Simulation summary

According to GGA-PBEsol, Zn at an interstitial site in β-silicon nitride (space group P6₃/m, No. 176) (net charge +2 e) has a zinc–nitrogen distance for the 3 closest nitrogen neighbors of 2.19 Å.
At the r²SCAN level, interstitial Zn in wurtzite AlN (space group P63mc) (charge +2) shows a d(Zn–N) to the closest N atom of 1.88 Å, a Zn–N stretching force constant for the nearest N atom of 13.3 eV/Å², an interatomic distance r(Zn–N) to the 2nd through 3rd closest N atoms of 2.21 Å, a k_stretch(Zn–N) for the 2nd–3rd closest N atoms to Zn of 0.9 eV/Å², a Zn–N distance (4th to 5th nearest N atoms) of 2.22 Å and a bond-stretching force constant k between Zn and its 4th through 5th closest N atoms of 0.7 eV/Å².
At the r²SCAN level, Zn at an interstitial site in gallium(III) nitride (net charge +2 e) shows a zinc–nitrogen distance for the 3 closest nitrogen neighbors of 2.00 Å, a Zn–N bond-stretching force constant (3 nearest N neighbours) of 7.2 eV/Å², a zinc–gallium distance for the 3 closest gallium neighbors of 2.38 Å, a Zn–Ga bond-stretching force constant (3 nearest Ga neighbours) of 7.4 eV/Å², a Zn–Ga distance (4th to 6th nearest Ga atoms) of 2.52 Å and a bond-stretching force constant k between Zn and its 4th through 6th closest Ga atoms of 5.4 eV/Å².